## Sc2LiCs3Cl9 (space group #164)
r²SCAN+rVV10 results
net spin moment: 0.1 μB/atom

## Pd2CuF6 (space group #136)
r²SCAN+U results
net spin moment: 0.0 μB/atom

## PdCo2Ti3 (space group #123)
r2SCAN meta-GGA results
net spin moment: 0.0 μB/atom

## Ru3Ba4NaO12 (space group #186)
r2SCAN meta-GGA results
net spin moment: 0.0 μB/atom

## CaAg(SeO3)2 (space group C2/c)
r2SCAN meta-GGA results
net spin moment: 0.0 μB/atom

## Ti2Cr3Fe (space group R-3m)
r2SCAN meta-GGA results
net spin moment: 0.3 μB/atom

## Fe2CdAsO4 (space group #15)
r²SCAN+U results
net spin moment: 0.0 μB/atom

## CaLa9Y2 (space group P4/mmm)
r2SCAN meta-GGA results
net spin moment: 0.0 μB/atom

## VMg30YO32 (space group #123)
r²SCAN+U results
net spin moment: 0.0 μB/atom

## Fe4Rh2Pd5 (space group C2/m)
r2SCAN meta-GGA results
net spin moment: 1.5 μB/atom

## CaLa2Zn2 (space group P4/mbm)
r2SCAN meta-GGA results
net spin moment: 0.2 μB/atom

## CuCaGe2O6 (space group #14)
r²SCAN+U results
net spin moment: 0.0 μB/atom